When Ru at the coincidence interface of Ir(111) with N-terminated wurtzite AlN(000-1) (one solute atom per 0.77 nm², matched at 4:3 surface cells, rotated by 30°, AlN strained by 1% and 1%) is calculated with r2SCAN meta-GGA (remark: this method missed its lab check; an idealized interface, with no sites tried inside the AlN; the fracture surfaces are metastable; includes a transfer of charge that parted faces wouldn't have), the change in Griffith work of interfacial separation per solute atom (Rice-Wang, negative if embrittling), solute on the AlN fracture surface is 0.84 eV and the change in interfacial work of separation ΔW_sep per area, solute on the AlN side after fracture is 0.18 J/m2. We ran r2SCAN meta-GGA on Ba-doped antipolar orthorhombic Pbca Hf0.5Zr0.5O2 with 6.25% Ba on the cation sites and 3.12% charge-compensating O vacancies on the O sites (0% biaxial strain relative to the polar phase's (111) plane, lowest-energy orientation for this phase, one Hf15Zr15Ba2O62 SQS cell) (remark: not checked against measurements) and found that its shortest edge length of the pseudo-cubic unit cell is 5.030 Å, its median of the three pseudocubic lattice parameters is 5.150 Å and its longest pseudocubic lattice constant is 5.309 Å. When a substitutional lithium impurity at the aluminum site neighboring a substitutional titanium impurity at the aluminum site in wurtzite AlN (charge +1, spin 1, about C1 symmetry, nucleus: Al with 4 N at 1.87 to 1.90 Å, 3.18 Å from the atom with the most spin) is calculated with r2SCAN on HSE06 geometries (remark: the ground state is unsure; the isotropic part lacks core polarization), the isotropic hyperfine parameter a for ²⁷Al is -12.7 MHz and the axial part b of the aluminum-27 hyperfine interaction (A∥ = A_iso + 2b) is 0.41 MHz. We ran CCSD(T)//ωB97X-D3(BJ) on the gas-phase dissociation BMe3(OMe2) → BMe2(OMe2) + CH3 (remark: not checked against measurements) and found that its dissociation energy at 0 K is 4.21 eV. When tin on a lattice site neighboring interstitial cobalt in diamond cubic Si (Fd-3m) (charge +1, spin 1, about C2v symmetry, nucleus: Si with 4 Si at 2.35 to 2.36 Å, 4.48 Å from the atom with the most spin, mean of 2 alike) is calculated with PBEsol on HSE06 geometries (remark: the isotropic part lacks core polarization), the ²⁹Si isotropic hyperfine coupling constant is -2.80 MHz and the anisotropic HF interaction constant b for ²⁹Si (defined by A∥ = a + 2b) is -0.81 MHz. We ran HSE06 hybrid DFT on hydrogen interstitial defect in a-Sn-Zn-O, Sn/Zn = 1/1 (sample mean, EF at the conduction-band edge, referenced to ½H2) (remark: a learned potential made the glass; not checked against measurements) and found that its formation energy at the most stable site in charge state +1 is -1.25 eV and its lowest formation energy over sites at charge -1, considering only hydride configurations at -1 is 0.87 eV. We ran HSE06 hybrid DFT on an O vacancy holding one H (charge 0; as H on metal; the missing O was bonded to 1 In and 3 Ga; nearest metals Ga at 1.4 Å, Ga at 2.2 Å, In at 2.3 Å, Ga at 2.7 Å and Ga at 3.3 Å) in amorphous In-Ga mixed oxide with a molar In-to-Ga ratio of 1:2 (remark: not checked against measurements; a learned potential made the glass; it may ionize in a larger cell) and found that its energy above the average of the two neighbouring charge states (positive values indicate a form that is never stable) is 0.32 eV. When the band of the rock of CH3 bonded to C (the higher in wavenumber of 2 such; 2 modes per cell) at the reacting site after the step O-H* + Hf(MeCp)2Me(OMe) → O-Hf(MeCp)2Me* + MeOH on SiO2(101) (α-cristobalite, 4.9 single silanols/nm²) (in-plane cell area of 1.6 nm²) is calculated with DFT (PBEsol) (remark: not checked against measurements; the product may have lower forms; rough, from few k-points), the in-plane infrared intensity Ix + Iy per cell is 16 km/mol. We ran r2SCAN on HSE06 geometries on C on Al's site next to Zn on Al's site in alpha-Al2O3 (R-3c) (charge +2, spin 1, about C1 symmetry, nucleus: O with 4 Al at 1.88 to 2.05 Å, 4.48 Å from the atom with the most spin) (remark: the sign means little, as η is near 1) and found that its CQ(¹⁷O) is -1.51 MHz. When an O atom (bonded to 4 In; 3.90 Å from the defect) at an O vacancy (charge 0; the missing O was bonded to 3 In; nearest metals In at 1.7 Å, In at 1.8 Å, In at 2.1 Å, In at 3.5 Å and In at 3.8 Å) in amorphous In-Zn mixed oxide with a molar In-to-Zn ratio of 5:1 is calculated with r2SCAN meta-GGA (remark: such values missed their lab check; a learned potential made the glass; it may ionize in a larger cell; the sign means little, as η is near 1), the electric quadrupole coupling constant C_Q of the O-17 nucleus is -2.18 MHz and the quadrupole asymmetry parameter η is 0.91. When a substitutional tantalum impurity at the hafnium site neighboring a zirconium vacancy in ZrHfO4 (Pc) (ordered alloy, lowest-energy configuration for each charge state) is calculated with HSE06 hybrid DFT (remark: not checked against measurements), the relaxation volume of the defect with charge -1, electron chemical potential at the VBM is 1.2 Å^3, the relaxation volume ΔV_rel of the -1 charge state, Fermi energy at the conduction band edge is -0.5 Å^3, the gradient of formation energy against tensile biaxial strain, (001) plane, charge -1, p-type limit (EF at VBM) is 100 meV/% and the rate of change of formation energy with axial tensile strain, stress applied along [100] only, charge -1, electron chemical potential at the valence band maximum is 79 meV/%. When a Si atom (bonded to 3 O at 1.60 to 1.66 Å and 1 Si at 2.38 Å; 1.4 Å from the defect's centre; 1.4 Å into the amorphous SiO2 from the interface) at an O vacancy (charge 0; 1.9 Å into the amorphous SiO2 from the interface) in a stack of interface model of monoclinic HfO2(001) on a-SiO2 is calculated with PBEsol ΔSCF on HSE06 geometries (remark: atoms' shifts narrowly missed their lab check; one small model of the interface; the frozen core made Si's shifts 12% too large in test molecules), the core-level shift (CLS) of Si 2p from its mean binding energy inside the pristine (defect-free) amorphous SiO2 is -1.04 eV, the silicon 2p chemical shift excluding final-state screening, referred to the average photoemission line inside the amorphous SiO2 film without the defect is -0.28 eV and the core-hole relaxation contribution to the Si 2p chemical shift vs. the defect-free a-SiO2 interior average is -0.76 eV.